Relaxed structures from a DFT study of vanadium (V, which isn't a vacancy) on Ga's site in GaSb (F-43m)

They can include metastable forms and reference structures, such as a clean host or a free molecule. Learned potentials proposed many of the starting structures, and made any amorphous part.

A periodic cell (Ga107Sb108V, charge -1, net moment 3 μB), relaxed in HSE06:
216
Lattice="0.0002 0 -18.3959 18.3976 0 -0.0002 0 -18.3979 0" pbc="T T T"
Ga 15.318 -15.356 -18.356
Ga 6.132 -6.134 -18.394
Ga 12.268 -6.122 -18.393
Ga 9.224 -3.053 -18.355
Ga 18.387 -0.003 -18.394
Sb 1.531 -16.866 -16.864
Sb 7.683 -16.871 -16.864
Sb 13.808 -16.915 -16.853
Sb 4.602 -13.799 -16.863
Sb 10.738 -13.815 -16.864
Sb 16.867 -13.795 -16.867
Sb 1.535 -10.731 -16.863
Sb 7.666 -10.734 -16.863
Sb 13.796 -10.736 -16.865
Sb 4.599 -7.668 -16.863
Sb 10.734 -7.663 -16.864
Sb 16.866 -7.668 -16.862
Sb 1.535 -4.601 -16.862
Sb 7.663 -4.602 -16.867
Sb 13.803 -4.595 -16.858
Sb 4.603 -1.531 -16.865
Sb 10.783 -1.545 -16.851
Sb 16.86 -1.538 -16.858
Ga 15.348 -18.382 -15.314
Ga 12.306 -15.356 -15.344
Ga 6.144 -15.341 -15.338
Ga 18.396 -15.332 -15.329
Ga 3.068 -12.269 -15.33
Ga 9.209 -12.276 -15.338
Ga 15.332 -12.269 -15.33
Ga 0.001 -9.201 -15.329
Ga 6.136 -9.201 -15.33
Ga 12.266 -9.2 -15.331
Ga 3.069 -6.133 -15.329
Ga 9.199 -6.131 -15.329
Ga 15.329 -6.133 -15.333
Ga 0 -3.064 -15.332
Ga 6.137 -3.067 -15.329
Ga 12.249 -3.084 -15.312
Ga 3.068 -0.001 -15.331
Ga 9.224 -0.041 -15.344
Sb 4.602 -16.864 -13.799
Sb 10.735 -16.868 -13.811
Sb 16.883 -16.866 -13.779
Sb 1.533 -13.798 -13.798
Sb 7.669 -13.802 -13.8
Sb 13.795 -13.795 -13.795
Sb 4.599 -10.732 -13.799
Sb 10.731 -10.734 -13.799
Sb 16.864 -10.733 -13.797
Sb 1.533 -7.665 -13.797
Sb 7.665 -7.666 -13.798
Sb 13.799 -7.668 -13.796
Sb 4.6 -4.599 -13.797
Sb 10.733 -4.619 -13.778
Sb 16.864 -4.599 -13.798
Sb 1.535 -1.534 -13.796
Sb 7.663 -1.53 -13.795
Sb 13.803 -1.538 -13.802
Ga 3.067 -15.333 -12.267
Ga 9.208 -15.341 -12.273
Ga 15.333 -15.332 -12.266
Ga 0 -12.267 -12.264
Ga 6.135 -12.268 -12.27
Ga 12.267 -12.265 -12.262
Ga 3.067 -9.2 -12.265
Ga 9.2 -9.2 -12.267
Ga 15.332 -9.201 -12.264
Ga -0.001 -6.131 -12.265
Ga 6.134 -6.132 -12.264
Ga 12.266 -6.143 -12.254
Ga 3.069 -3.067 -12.264
Ga 9.199 -3.068 -12.266
Ga 15.329 -3.064 -12.264
Ga 0.01 0 -12.254
Ga 6.132 -0.002 -12.262
Ga 12.268 -0.003 -12.275
Sb 1.536 -16.862 -10.728
Sb 7.667 -16.864 -10.734
Sb 13.797 -16.866 -10.734
Sb 4.598 -13.796 -10.736
Sb 10.732 -13.8 -10.734
Sb 16.863 -13.798 -10.731
Sb 1.532 -10.732 -10.732
Sb 7.664 -10.731 -10.736
Sb 13.798 -10.731 -10.729
Sb 4.599 -7.665 -10.732
Sb 10.73 -7.669 -10.728
Sb 16.864 -7.665 -10.732
Sb 1.533 -4.599 -10.731
Sb 7.665 -4.598 -10.731
Sb 13.799 -4.601 -10.729
Sb 4.599 -1.533 -10.729
Sb 10.734 -1.532 -10.734
Sb 16.866 -1.534 -10.729
Ga 6.132 -15.331 -9.204
Ga 12.267 -15.333 -9.198
Ga 18.395 -15.333 -9.197
Ga 3.066 -12.266 -9.199
Ga 9.198 -12.265 -9.204
Ga 15.331 -12.269 -9.197
Ga -0.001 -9.2 -9.197
Ga 6.133 -9.198 -9.199
Ga 12.266 -9.194 -9.203
Ga 3.067 -6.132 -9.197
Ga 9.2 -6.13 -9.197
Ga 15.332 -6.133 -9.196
Ga 0 -3.067 -9.196
Ga 6.136 -3.066 -9.196
Ga 12.266 -3.065 -9.197
Ga 3.062 -0.001 -9.203
Ga 9.2 -0.001 -9.198
Ga 15.33 -0.001 -9.197
Sb 4.584 -16.859 -7.68
Sb 10.732 -16.865 -7.664
Sb 16.862 -16.864 -7.663
Sb 1.529 -13.796 -7.666
Sb 7.662 -13.794 -7.673
Sb 13.798 -13.799 -7.663
Sb 4.598 -10.73 -7.667
Sb 10.727 -10.717 -7.681
Sb 16.862 -10.732 -7.665
Sb 1.532 -7.665 -7.666
Sb 7.664 -7.661 -7.666
Sb 13.798 -7.668 -7.666
Sb 4.599 -4.597 -7.665
Sb 10.731 -4.597 -7.663
Sb 16.864 -4.599 -7.665
Sb 1.535 -1.533 -7.666
Sb 7.666 -1.533 -7.663
Sb 13.796 -1.531 -7.662
Ga 6.108 -18.396 -6.156
Ga 12.263 -12.241 -6.157
Ga 3.06 -15.331 -6.133
Ga 9.195 -15.328 -6.138
Ga 15.324 -15.341 -6.121
Ga 6.132 -12.264 -6.133
Ga 18.392 -12.268 -6.13
Ga 3.066 -9.198 -6.131
Ga 9.198 -9.193 -6.133
Ga 15.331 -9.201 -6.129
Ga 0 -6.132 -6.13
Ga 6.135 -6.127 -6.129
Ga 12.267 -6.134 -6.133
Ga 3.068 -3.066 -6.129
Ga 9.209 -3.058 -6.121
Ga 15.332 -3.067 -6.128
Ga 0.002 -0.002 -6.133
Ga 12.264 0.002 -6.121
Sb 1.53 -16.864 -4.597
Sb 7.627 -16.859 -4.638
Sb 13.797 -16.871 -4.582
Sb 4.592 -13.794 -4.603
Sb 10.726 -13.759 -4.639
Sb 16.861 -13.802 -4.596
Sb 1.529 -10.731 -4.601
Sb 7.662 -10.725 -4.603
Sb 13.798 -10.734 -4.599
Sb 4.598 -7.661 -4.601
Sb 10.731 -7.663 -4.598
Sb 16.864 -7.666 -4.6
Sb 1.533 -4.598 -4.6
Sb 7.669 -4.596 -4.596
Sb 13.795 -4.602 -4.603
Sb 4.601 -1.533 -4.598
Sb 10.739 -1.532 -4.582
Sb 16.867 -1.53 -4.603
Ga 9.156 -18.378 -3.109
Ga 6.126 -15.328 -3.07
Ga 12.246 -15.287 -3.11
Ga 18.389 -15.341 -3.057
Ga 3.06 -12.265 -3.067
Ga 9.195 -12.259 -3.07
Ga 15.324 -12.276 -3.057
Ga 6.132 -9.193 -3.067
Ga 12.266 -9.199 -3.065
Ga 18.395 -9.2 -3.065
Ga 3.067 -6.13 -3.065
Ga 9.208 -6.124 -3.057
Ga 15.333 -6.131 -3.066
Ga -0.002 -3.068 -3.066
Ga 6.144 -3.058 -3.056
Ga 3.066 -0.001 -3.064
Ga 12.306 -3.053 -3.042
Ga 15.318 -0.041 -3.042
Sb 10.606 -16.737 -1.659
Sb 4.6 -16.865 -1.533
Sb 16.85 -16.868 -1.53
Sb 1.53 -13.8 -1.534
Sb 7.626 -13.759 -1.539
Sb 13.797 -13.815 -1.527
Sb 4.584 -10.717 -1.539
Sb 10.732 -10.733 -1.533
Sb 16.862 -10.734 -1.534
Sb 1.536 -7.669 -1.536
Sb 7.667 -7.663 -1.534
Sb 13.797 -7.663 -1.532
Sb 4.601 -4.597 -1.534
Sb 10.735 -4.585 -1.53
Sb 16.883 -4.618 -1.532
Sb 1.53 -1.532 -1.532
Sb 7.683 -1.532 -1.527
Sb 13.81 -1.545 -1.483
V 12.165 -18.3 -0.1
Ga 3.066 -15.333 0.001
Ga 9.155 -15.288 -0.019
Ga 0.002 -12.265 0.002
Ga 12.263 -12.276 -0.002
Ga 6.108 -12.241 -0.002
Ga 3.061 -9.194 0.001
Ga 9.2 -9.199 0.001
Ga 15.33 -9.2 0.001
Ga 0.01 -6.143 0.001
Ga 3.067 -3.065 0.001
Ga 15.349 -3.084 -0.016
Ga 6.144 0.002 -0.002

A periodic cell (Ga107Sb108V, net moment 2 μB), relaxed in HSE06:
216
Lattice="0.0002 0 -18.3959 18.3976 0 -0.0002 0 -18.3979 0" pbc="T T T"
Ga 0.006 -6.139 -18.394
V 12.279 -0.012 -18.383
Sb 1.534 -16.865 -16.864
Sb 7.666 -16.863 -16.865
Sb 4.599 -13.798 -16.863
Sb 10.73 -13.799 -16.865
Sb 16.871 -13.79 -16.862
Sb 1.535 -10.73 -16.862
Sb 7.665 -10.731 -16.863
Sb 13.797 -10.731 -16.864
Sb 4.598 -7.667 -16.862
Sb 10.732 -7.666 -16.864
Sb 16.864 -7.666 -16.863
Sb 1.534 -4.599 -16.863
Sb 7.658 -4.606 -16.862
Sb 13.798 -4.598 -16.864
Sb 4.599 -1.532 -16.864
Sb 16.863 -1.533 -16.863
Sb 13.816 -16.844 -16.845
Sb 10.712 -1.55 -16.846
Ga 15.342 -18.392 -15.319
Ga 0.002 -15.333 -15.33
Ga 6.133 -15.332 -15.33
Ga 12.265 -15.321 -15.32
Ga 3.067 -12.266 -15.329
Ga 9.199 -12.266 -15.33
Ga 15.331 -12.263 -15.33
Ga 0 -9.199 -15.329
Ga 6.133 -9.2 -15.329
Ga 12.266 -9.199 -15.329
Ga 3.066 -6.133 -15.329
Ga 9.2 -6.134 -15.33
Ga 15.331 -6.132 -15.33
Ga 0 -3.066 -15.33
Ga 6.131 -3.066 -15.33
Ga 12.26 -3.077 -15.32
Ga 3.067 0 -15.329
Ga 9.189 0 -15.32
Sb 4.599 -16.864 -13.797
Sb 10.732 -16.865 -13.796
Sb 16.874 -16.864 -13.788
Sb 1.533 -13.798 -13.797
Sb 7.666 -13.798 -13.798
Sb 13.799 -13.791 -13.79
Sb 4.599 -10.732 -13.797
Sb 10.731 -10.731 -13.797
Sb 16.865 -10.731 -13.797
Sb 1.533 -7.665 -13.797
Sb 7.665 -7.665 -13.797
Sb 13.799 -7.666 -13.797
Sb 4.599 -4.6 -13.797
Sb 10.732 -4.608 -13.788
Sb 16.864 -4.599 -13.798
Sb 1.533 -1.534 -13.797
Sb 7.658 -1.534 -13.79
Sb 13.798 -1.533 -13.799
Ga 6.129 -18.396 -12.259
Ga 3.067 -15.332 -12.263
Ga 9.199 -15.332 -12.263
Ga 15.331 -15.333 -12.263
Ga 0.001 -12.266 -12.263
Ga 6.133 -12.266 -12.264
Ga 12.263 -12.262 -12.259
Ga 3.067 -9.199 -12.264
Ga 9.199 -9.199 -12.264
Ga 15.333 -9.199 -12.264
Ga 0 -6.133 -12.264
Ga 6.133 -6.133 -12.263
Ga 12.267 -6.138 -12.258
Ga 3.066 -3.067 -12.264
Ga 9.2 -3.066 -12.263
Ga 15.331 -3.066 -12.265
Ga 0.006 -0.002 -12.258
Ga 12.266 -0.001 -12.264
Sb 1.536 -16.864 -10.729
Sb 7.665 -16.864 -10.73
Sb 13.798 -16.865 -10.731
Sb 4.599 -13.798 -10.731
Sb 10.731 -13.798 -10.73
Sb 16.864 -13.798 -10.732
Sb 1.533 -10.732 -10.731
Sb 7.665 -10.732 -10.731
Sb 13.8 -10.73 -10.73
Sb 4.599 -7.666 -10.731
Sb 10.732 -7.668 -10.729
Sb 16.865 -7.665 -10.732
Sb 1.533 -4.6 -10.732
Sb 7.665 -4.599 -10.731
Sb 13.799 -4.599 -10.731
Sb 4.597 -1.534 -10.73
Sb 10.732 -1.533 -10.731
Sb 16.864 -1.534 -10.731
Ga 0.001 -15.331 -9.198
Ga 6.133 -15.331 -9.197
Ga 12.265 -15.332 -9.197
Ga 3.067 -12.265 -9.198
Ga 9.199 -12.265 -9.197
Ga 15.332 -12.266 -9.197
Ga 0.001 -9.199 -9.198
Ga 6.133 -9.199 -9.198
Ga 12.265 -9.2 -9.197
Ga 3.067 -6.133 -9.198
Ga 9.199 -6.133 -9.198
Ga 15.333 -6.133 -9.198
Ga 0 -3.067 -9.198
Ga 6.133 -3.067 -9.197
Ga 12.266 -3.067 -9.198
Ga 3.068 0.001 -9.197
Ga 9.2 0 -9.197
Ga 15.332 0 -9.198
Sb 4.599 -16.864 -7.666
Sb 10.732 -16.865 -7.665
Sb 16.865 -16.864 -7.666
Sb 1.533 -13.798 -7.665
Sb 7.665 -13.798 -7.665
Sb 13.798 -13.798 -7.666
Sb 4.599 -10.732 -7.665
Sb 10.731 -10.731 -7.666
Sb 16.865 -10.732 -7.666
Sb 1.533 -7.666 -7.665
Sb 7.665 -7.666 -7.665
Sb 13.799 -7.667 -7.667
Sb 4.599 -4.6 -7.665
Sb 10.731 -4.599 -7.666
Sb 16.865 -4.6 -7.666
Sb 1.534 -1.534 -7.667
Sb 7.665 -1.533 -7.666
Sb 13.797 -1.532 -7.666
Ga 0.005 -18.396 -6.135
Ga 3.067 -15.331 -6.132
Ga 9.199 -15.332 -6.132
Ga 15.331 -15.332 -6.132
Ga 0 -12.266 -6.131
Ga 6.133 -12.266 -6.132
Ga 12.266 -12.263 -6.135
Ga 3.067 -9.199 -6.132
Ga 9.199 -9.2 -6.132
Ga 15.332 -9.2 -6.132
Ga 0.001 -6.133 -6.132
Ga 6.133 -6.133 -6.131
Ga 12.263 -6.138 -6.136
Ga 3.067 -3.067 -6.132
Ga 9.199 -3.066 -6.132
Ga 15.332 -3.066 -6.134
Ga 6.13 -0.001 -6.135
Ga 12.266 -0.001 -6.13
Sb 1.534 -16.864 -4.6
Sb 7.66 -16.864 -4.605
Sb 13.797 -16.863 -4.599
Sb 4.599 -13.798 -4.6
Sb 10.731 -13.792 -4.605
Sb 16.864 -13.798 -4.599
Sb 1.533 -10.732 -4.6
Sb 7.665 -10.732 -4.6
Sb 13.798 -10.731 -4.6
Sb 4.599 -7.666 -4.6
Sb 10.731 -7.666 -4.6
Sb 16.865 -7.666 -4.6
Sb 1.533 -4.599 -4.6
Sb 7.665 -4.599 -4.599
Sb 13.799 -4.606 -4.607
Sb 4.599 -1.533 -4.6
Sb 10.73 -1.532 -4.599
Sb 16.871 -1.534 -4.607
Ga 9.193 -18.391 -3.072
Ga 0.001 -15.332 -3.066
Ga 6.132 -15.332 -3.066
Ga 12.258 -15.326 -3.072
Ga 3.067 -12.265 -3.066
Ga 9.199 -12.265 -3.066
Ga 15.331 -12.266 -3.066
Ga 0.001 -9.199 -3.066
Ga 6.133 -9.2 -3.066
Ga 12.265 -9.2 -3.066
Ga 3.067 -6.133 -3.066
Ga 9.199 -6.133 -3.066
Ga 15.332 -6.134 -3.065
Ga 0.002 -3.066 -3.065
Ga 6.133 -3.066 -3.066
Ga 12.265 -3.076 -3.077
Ga 3.067 0 -3.065
Ga 15.341 0 -3.077
Sb 13.816 -1.551 -1.553
Sb 4.6 -16.865 -1.533
Sb 10.728 -16.861 -1.537
Sb 16.865 -16.865 -1.533
Sb 1.534 -13.798 -1.534
Sb 7.66 -13.792 -1.534
Sb 13.797 -13.799 -1.535
Sb 4.598 -10.731 -1.534
Sb 10.732 -10.732 -1.533
Sb 16.864 -10.732 -1.534
Sb 1.535 -7.668 -1.533
Sb 7.665 -7.666 -1.534
Sb 13.798 -7.666 -1.533
Sb 4.599 -4.599 -1.534
Sb 10.732 -4.6 -1.534
Sb 16.874 -4.608 -1.534
Sb 1.533 -1.532 -1.533
Sb 7.666 -1.532 -1.535
Ga 3.067 -15.332 0
Ga 9.193 -15.326 -0.008
Ga 15.341 -15.321 0
Ga 0.005 -12.262 -0.002
Ga 6.13 -12.263 0.001
Ga 12.266 -12.267 0
Ga 3.068 -9.2 -0.001
Ga 9.199 -9.2 0
Ga 15.332 -9.199 0
Ga 6.129 -6.137 -0.002
Ga 12.266 -6.133 0.001
Ga 3.067 -3.067 0
Ga 9.188 -3.076 0
Ga 15.342 -3.077 -0.006
Ga 0 -0.001 0.001
Ga 6.134 -0.001 0.001

A periodic cell (Ga107Sb108V, net moment 2 μB), relaxed in HSE06:
216
Lattice="0.0002 0 -18.3959 18.3976 0 -0.0002 0 -18.3979 0" pbc="T T T"
V 12.277 -0.011 -18.384
Sb 1.532 -16.864 -16.865
Sb 7.665 -16.861 -16.866
Sb 4.598 -13.797 -16.864
Sb 10.729 -13.797 -16.866
Sb 16.87 -13.789 -16.863
Sb 1.534 -10.729 -16.863
Sb 7.664 -10.73 -16.864
Sb 13.796 -10.73 -16.865
Sb 4.597 -7.666 -16.863
Sb 10.731 -7.665 -16.865
Sb 16.863 -7.665 -16.864
Sb 1.532 -4.598 -16.864
Sb 7.657 -4.605 -16.863
Sb 13.797 -4.596 -16.865
Sb 4.598 -1.531 -16.865
Sb 16.862 -1.532 -16.865
Sb 13.815 -16.843 -16.846
Sb 10.711 -1.549 -16.847
Ga 15.341 -18.391 -15.321
Ga 0.001 -15.331 -15.331
Ga 6.132 -15.33 -15.331
Ga 12.264 -15.32 -15.321
Ga 3.066 -12.265 -15.33
Ga 9.198 -12.264 -15.331
Ga 15.331 -12.262 -15.331
Ga -0.001 -9.197 -15.33
Ga 6.132 -9.198 -15.33
Ga 12.265 -9.198 -15.33
Ga 3.065 -6.132 -15.33
Ga 9.199 -6.133 -15.331
Ga 15.33 -6.131 -15.331
Ga -0.002 -3.065 -15.331
Ga 6.13 -3.065 -15.331
Ga 12.259 -3.076 -15.321
Ga 3.066 0.001 -15.33
Ga 9.187 0.001 -15.322
Sb 4.598 -16.863 -13.798
Sb 10.731 -16.863 -13.798
Sb 16.872 -16.863 -13.789
Sb 1.532 -13.797 -13.798
Sb 7.664 -13.797 -13.799
Sb 13.798 -13.789 -13.792
Sb 4.598 -10.731 -13.798
Sb 10.73 -10.73 -13.798
Sb 16.864 -10.73 -13.798
Sb 1.532 -7.664 -13.798
Sb 7.664 -7.664 -13.798
Sb 13.798 -7.665 -13.799
Sb 4.598 -4.598 -13.798
Sb 10.73 -4.607 -13.789
Sb 16.863 -4.598 -13.799
Sb 1.532 -1.532 -13.798
Sb 7.657 -1.533 -13.792
Sb 13.797 -1.532 -13.8
Ga 6.128 -18.395 -12.26
Ga 3.066 -15.33 -12.265
Ga 9.198 -15.33 -12.264
Ga 15.33 -15.331 -12.264
Ga -0.001 -12.264 -12.265
Ga 6.132 -12.264 -12.265
Ga 12.262 -12.26 -12.26
Ga 3.066 -9.198 -12.265
Ga 9.198 -9.198 -12.265
Ga 15.331 -9.197 -12.265
Ga -0.001 -6.131 -12.265
Ga 6.132 -6.132 -12.265
Ga 12.266 -6.137 -12.259
Ga 3.065 -3.066 -12.265
Ga 9.199 -3.065 -12.264
Ga 15.33 -3.065 -12.266
Ga 0.005 -0.001 -12.259
Ga 12.265 0 -12.265
Sb 1.534 -16.863 -10.73
Sb 7.664 -16.863 -10.732
Sb 13.797 -16.864 -10.732
Sb 4.598 -13.797 -10.732
Sb 10.73 -13.797 -10.732
Sb 16.864 -13.797 -10.733
Sb 1.532 -10.731 -10.732
Sb 7.664 -10.731 -10.732
Sb 13.798 -10.729 -10.731
Sb 4.598 -7.664 -10.732
Sb 10.731 -7.667 -10.73
Sb 16.864 -7.664 -10.733
Sb 1.532 -4.599 -10.733
Sb 7.664 -4.598 -10.733
Sb 13.798 -4.598 -10.732
Sb 4.596 -1.533 -10.731
Sb 10.731 -1.531 -10.732
Sb 16.863 -1.532 -10.732
Ga 0 -15.33 -9.199
Ga 6.132 -15.33 -9.199
Ga 12.264 -15.331 -9.199
Ga 3.066 -12.264 -9.199
Ga 9.198 -12.264 -9.198
Ga 15.331 -12.265 -9.198
Ga 0 -9.198 -9.199
Ga 6.132 -9.198 -9.199
Ga 12.264 -9.199 -9.198
Ga 3.066 -6.132 -9.199
Ga 9.198 -6.132 -9.199
Ga 15.331 -6.132 -9.2
Ga -0.001 -3.066 -9.199
Ga 6.132 -3.066 -9.198
Ga 12.265 -3.066 -9.199
Ga 3.067 0.002 -9.198
Ga 9.198 0.001 -9.199
Ga 15.331 0.001 -9.199
Sb 4.597 -16.863 -7.667
Sb 10.731 -16.863 -7.666
Sb 16.863 -16.863 -7.667
Sb 1.532 -13.797 -7.666
Sb 7.664 -13.797 -7.666
Sb 13.797 -13.797 -7.667
Sb 4.598 -10.731 -7.667
Sb 10.73 -10.73 -7.667
Sb 16.864 -10.731 -7.667
Sb 1.532 -7.664 -7.666
Sb 7.664 -7.664 -7.666
Sb 13.798 -7.666 -7.668
Sb 4.598 -4.598 -7.666
Sb 10.73 -4.598 -7.667
Sb 16.864 -4.598 -7.667
Sb 1.533 -1.533 -7.668
Sb 7.664 -1.532 -7.667
Sb 13.796 -1.531 -7.667
Ga 0.004 -18.395 -6.137
Ga 3.066 -15.33 -6.133
Ga 9.198 -15.331 -6.133
Ga 15.33 -15.33 -6.133
Ga -0.001 -12.265 -6.133
Ga 6.132 -12.264 -6.133
Ga 12.265 -12.261 -6.136
Ga 3.066 -9.198 -6.133
Ga 9.198 -9.198 -6.133
Ga 15.331 -9.199 -6.133
Ga -0.001 -6.132 -6.133
Ga 6.132 -6.132 -6.133
Ga 12.262 -6.136 -6.137
Ga 3.066 -3.066 -6.133
Ga 9.198 -3.065 -6.133
Ga 15.331 -3.065 -6.135
Ga 6.129 0 -6.136
Ga 12.265 0.001 -6.132
Sb 1.533 -16.863 -4.601
Sb 7.659 -16.862 -4.606
Sb 13.796 -16.861 -4.6
Sb 4.598 -13.797 -4.601
Sb 10.73 -13.791 -4.606
Sb 16.863 -13.797 -4.601
Sb 1.532 -10.731 -4.601
Sb 7.664 -10.731 -4.601
Sb 13.797 -10.73 -4.601
Sb 4.598 -7.664 -4.601
Sb 10.73 -7.665 -4.601
Sb 16.863 -7.664 -4.601
Sb 1.532 -4.598 -4.601
Sb 7.664 -4.598 -4.601
Sb 13.798 -4.605 -4.608
Sb 4.598 -1.532 -4.601
Sb 10.729 -1.53 -4.6
Sb 16.87 -1.533 -4.608
Ga 9.192 -18.39 -3.073
Ga 0 -15.33 -3.067
Ga 6.131 -15.331 -3.067
Ga 12.257 -15.325 -3.073
Ga 3.066 -12.264 -3.067
Ga 9.198 -12.264 -3.067
Ga 15.33 -12.264 -3.067
Ga 0 -9.198 -3.067
Ga 6.132 -9.198 -3.068
Ga 12.264 -9.198 -3.067
Ga 3.066 -6.132 -3.067
Ga 9.198 -6.132 -3.067
Ga 15.33 -6.133 -3.066
Ga 0 -3.065 -3.066
Ga 6.132 -3.065 -3.067
Ga 12.264 -3.075 -3.078
Ga 3.066 0.001 -3.067
Ga 15.34 0.001 -3.078
Sb 13.815 -1.549 -1.554
Sb 4.598 -16.863 -1.534
Sb 10.727 -16.859 -1.538
Sb 16.864 -16.863 -1.535
Sb 1.533 -13.797 -1.535
Sb 7.659 -13.791 -1.535
Sb 13.796 -13.797 -1.537
Sb 4.597 -10.73 -1.535
Sb 10.731 -10.731 -1.534
Sb 16.863 -10.73 -1.535
Sb 1.534 -7.667 -1.535
Sb 7.664 -7.665 -1.535
Sb 13.797 -7.665 -1.534
Sb 4.597 -4.598 -1.535
Sb 10.731 -4.599 -1.535
Sb 16.872 -4.607 -1.535
Sb 1.532 -1.531 -1.534
Sb 7.665 -1.53 -1.536
Ga 3.066 -15.331 -0.001
Ga 9.192 -15.325 -0.008
Ga 15.34 -15.32 -0.001
Ga 0.004 -12.26 -0.003
Ga 6.129 -12.261 0
Ga 12.264 -12.265 -0.001
Ga 3.066 -9.199 -0.002
Ga 9.198 -9.198 -0.001
Ga 15.331 -9.198 -0.001
Ga 0.005 -6.137 0.001
Ga 6.128 -6.136 -0.003
Ga 12.265 -6.131 0
Ga 3.065 -3.066 -0.001
Ga 9.187 -3.075 -0.001
Ga 15.341 -3.076 -0.007
Ga -0.001 0 0
Ga 6.133 0.001 -0.001
